Relaxed structures from a DFT study of the aqueous equilibrium [Ru(OH)4(H2O)2] + NO3⁻ + H⁺ ⇌ [Ru(NO3)(OH)3(H2O)2] + H2O; ligand, in any protonation state: nitrate

They can include metastable forms and fragments. Learned potentials proposed many of the starting structures.

A dissolved species (7 H, 1 N, 8 O and 1 Ru atoms, triplet), relaxed in B3LYP-D4 in a continuum of water:
17
pbc="F F F"
Ru -0.502 -0.14 -0.003
O 0.412 1.673 0.583
N 1.59 1.832 1.094
O 1.917 2.973 1.404
O 2.339 0.859 1.255
O -1.988 1.011 -0.408
O 1.25 -1.341 0.146
O -1.35 -1.722 -0.647
O 0.281 0.327 -1.952
O -0.921 -0.429 1.814
H -2.801 0.512 -0.602
H 1.904 -0.801 0.643
H 1.132 -2.179 0.625
H -2.266 -1.567 -0.94
H -0.368 0.752 -2.54
H 0.637 -0.434 -2.442
H -1.266 -1.325 1.971

A dissolved species (5 H, 1 N, 7 O and 1 Ru atoms, triplet), relaxed in B3LYP-D4 in a continuum of water:
14
pbc="F F F"
Ru -0.127 0.274 -0.332
O -1.547 -1.149 0.51
N -1.562 -0.588 1.659
O -2.234 -0.983 2.579
O -0.789 0.426 1.739
O -1.589 1.377 -0.844
O 1.078 1.738 -0.415
O 1.423 -1.038 0.293
O 0.039 -0.403 -2.1
H -1.395 1.853 -1.671
H 2.007 1.445 -0.411
H 2.32 -0.868 -0.044
H 1.507 -1.184 1.252
H 0.87 -0.899 -2.215

A dissolved species (7 H, 1 N, 8 O and 1 Ru atoms, triplet), relaxed in B3LYP-D4 in a continuum of water:
17
pbc="F F F"
Ru 0.234 0.38 0.263
O 1.051 -1.333 -0.666
N 0.49 -2.49 -0.814
O 1.158 -3.374 -1.342
O -0.672 -2.674 -0.43
O 1.975 1.116 -0.093
O -0.323 0.958 -1.732
O -0.468 1.993 0.998
O -1.768 -0.335 0.356
O 0.655 -0.411 1.924
H 2.12 1.961 0.367
H 0.279 1.61 -2.132
H -1.219 1.329 -1.811
H 0.193 2.706 1.044
H -1.725 -1.303 0.195
H -2.221 -0.193 1.204
H 0.24 0.06 2.667

A dissolved species (7 H, 1 N, 8 O and 1 Ru atoms, triplet), relaxed in B3LYP-D4 in a continuum of water:
17
pbc="F F F"
Ru -0.174 -0.261 0.506
O 1.378 0.773 -0.554
N 2.157 0.288 -1.455
O 2.042 -0.896 -1.812
O 3.005 1.035 -1.94
O 0.982 -0.962 1.616
O -1.484 0.691 -1.042
O -1.825 -0.989 1.274
O -0.368 1.516 1.6
O -0.191 -1.921 -0.749
H 0.653 -1.875 -1.256
H -1.179 1.56 -1.351
H -2.401 0.822 -0.748
H -2.143 -0.436 2.005
H 0.456 2.029 1.68
H -0.7 1.399 2.508
H -0.208 -2.773 -0.28

A dissolved species (5 H, 1 N, 7 O and 1 Ru atoms, singlet), relaxed in B3LYP-D4 in a continuum of water:
14
pbc="F F F"
Ru -0.376 0.024 -0.175
O 2.435 -0.878 1.133
N 2.494 0.305 0.777
O 3.507 0.988 0.896
O 1.456 0.878 0.259
O -0.089 -1.665 0.511
O -0.044 0.361 -1.963
O -1.094 1.336 0.915
O -2.269 -0.692 -0.752
H 0.823 -1.693 0.88
H 0.853 0.727 -2.087
H -2.07 1.315 0.894
H -2.844 -0.947 -0.009
H -2.783 -0.058 -1.281

A dissolved species (7 H, 1 N, 8 O and 1 Ru atoms, singlet), relaxed in B3LYP-D4 in a continuum of water:
17
pbc="F F F"
Ru -0.457 -0.263 0.171
O 1.19 -0.427 1.412
N 2.01 0.515 1.745
O 2.992 0.19 2.411
O 1.791 1.682 1.401
O -0.627 1.621 0.08
O 0.963 0.296 -1.521
O 0.031 -1.943 -0.567
O -1.497 -0.721 1.633
O -2.18 -0.322 -1.026
H 0.914 -0.346 -2.249
H 0.153 2.019 0.516
H 0.724 1.155 -1.907
H 0.922 -2.211 -0.277
H -2.432 -0.83 1.374
H -2.386 0.539 -1.433
H -2.113 -0.955 -1.763

A dissolved species (5 H, 1 N, 7 O and 1 Ru atoms, singlet), relaxed in B3LYP-D4 in a continuum of water:
14
pbc="F F F"
Ru -0.332 0.031 0.057
O 0.82 -0.057 -1.665
N 2.107 0.002 -1.753
O 2.596 -0.086 -2.876
O 2.794 0.144 -0.731
O -1.155 1.499 -0.708
O -0.867 -1.689 -0.369
O -1.662 0.183 1.675
O 1.003 0.287 1.306
H -1.89 1.817 -0.147
H -1.549 -2.031 0.24
H -2.471 -0.355 1.611
H 1.863 0.298 0.828
H -1.257 -0.045 2.532

A dissolved species (5 H, 1 N, 7 O and 1 Ru atoms, singlet), relaxed in B3LYP-D4 in a continuum of water:
14
pbc="F F F"
Ru -0.121 -0.15 0.284
O 1.549 -0.508 -0.892
N 2.017 0.237 -1.837
O 1.464 1.311 -2.114
O 3.015 -0.168 -2.428
O -0.645 1.476 -0.415
O -0.799 -1.708 -0.449
O -1.731 0.083 1.609
O 1.02 -0.191 1.738
H -0.007 1.716 -1.125
H -1.663 -1.959 -0.069
H -2.405 0.706 1.281
H 0.519 -0.113 2.573
H -2.211 -0.732 1.844

A dissolved species (5 H, 1 N, 7 O and 1 Ru atoms, singlet), relaxed in B3LYP-D4 in a continuum of water:
14
pbc="F F F"
Ru -0.372 0.046 -0.206
O 2.376 -0.886 1.206
N 2.478 0.283 0.813
O 3.505 0.943 0.942
O 1.472 0.865 0.244
O -0.133 -1.641 0.502
O 0.005 0.352 -1.99
O -1.077 1.39 0.854
O -2.268 -0.637 -0.81
H 0.767 -1.68 0.897
H 0.915 0.691 -2.097
H -2.053 1.396 0.819
H -2.712 -1.19 -0.142
H -2.902 0.068 -1.033

A dissolved species with 12 outer waters (29 H, 1 N, 19 O and 1 Ru atoms, singlet), relaxed in B3LYP-D4 in a continuum of water:
50
pbc="F F F"
Ru 0.003 -0.987 -1.258
O 2.492 -0.94 -3.317
N 2.854 -0.484 -2.226
O 4.013 -0.156 -1.989
O 1.99 -0.326 -1.275
O 0.48 -2.458 -0.254
O -0.219 -1.174 -3.081
O -0.326 0.647 -0.433
O -1.981 -1.597 -1.123
H 1.472 -2.544 -0.119
H 0.65 -1.023 -3.513
H -1.278 0.77 -0.154
H -2.312 -1.625 -0.181
H -2.563 -0.927 -1.581
O -3.426 0.389 -2.175
H -2.873 0.956 -2.78
H -4.255 0.215 -2.645
O 3.559 -1.015 2.254
H 3.529 -0.14 1.782
H 4.407 -1.035 2.725
O -0.533 -2.426 2.378
H 0.041 -1.743 2.81
H -0.161 -2.522 1.475
O -2.821 -1.472 1.419
H -3.567 -2.024 1.698
H -2.014 -1.817 1.9
O -1.772 3.144 1.997
H -2.254 2.478 1.455
H -2.269 3.199 2.827
O 0.325 2.665 -2.21
H 0.236 3.534 -1.79
H 0.181 2.014 -1.488
O -2.858 1.109 0.444
H -3.274 0.98 -0.436
H -2.968 0.248 0.908
O -1.833 1.909 -3.742
H -2.282 2.702 -4.07
H -1.066 2.245 -3.215
O 1.084 -0.536 3.514
H 1.983 -0.763 3.188
H 0.862 0.294 3.027
O 3.092 -2.82 0.244
H 3.318 -2.215 0.993
H 3.214 -3.715 0.595
O 0.599 1.692 1.945
H 0.355 1.256 1.099
H -0.164 2.293 2.112
O 3.163 1.278 0.862
H 2.788 0.826 0.081
H 2.377 1.641 1.321

A dissolved species with 12 outer waters (31 H, 1 N, 20 O and 1 Ru atoms, triplet), relaxed in B3LYP-D4 in a continuum of water:
53
pbc="F F F"
Ru 0.589 0.413 0.595
O 1.661 2.032 1.464
N 2.724 1.962 2.206
O 3.13 3.01 2.696
O 3.279 0.876 2.395
O -0.778 1.742 0.281
O 2.171 -0.991 0.766
O -0.451 -0.948 -0.309
O 1.541 0.969 -1.171
O -0.016 -0.064 2.321
H -1.558 1.333 -0.156
H 2.814 -0.582 1.381
H 1.924 -1.894 1.147
H -1.316 -0.563 -0.585
H 0.959 1.343 -1.916
H 2.084 0.23 -1.571
H -0.928 -0.451 2.355
O 1.545 -3.328 1.766
H 0.595 -3.44 1.509
H 2.02 -4.044 1.317
O -2.478 -1.325 2.379
H -2.757 -1.545 3.281
H -2.08 -2.151 2.01
O -2.766 0.39 -1.108
H -2.639 0.137 -2.047
H -3.477 -0.164 -0.708
O -1.669 -0.128 -3.596
H -2.022 -0.29 -4.483
H -1.025 -0.855 -3.421
O -0.615 3.947 -1.305
H 0.289 4.265 -1.089
H -0.724 3.203 -0.662
O 0.675 1.24 4.641
H 1.585 0.963 4.821
H 0.44 0.782 3.8
O -4.507 -0.986 0.494
H -3.843 -1.126 1.211
H -4.795 -1.877 0.243
O 0.249 -1.938 -2.702
H 0.02 -2.879 -2.75
H 0.022 -1.653 -1.776
O 2.845 -1.176 -2.067
H 2.9 -1.465 -1.138
H 2.018 -1.595 -2.401
O -1.053 -3.183 0.995
H -1.465 -3.839 0.413
H -0.829 -2.399 0.419
O 1.985 4.354 -0.308
H 1.871 3.586 0.285
H 2.655 4.067 -0.947
O 0.109 1.971 -3.089
H -0.616 1.338 -3.293
H -0.289 2.726 -2.593
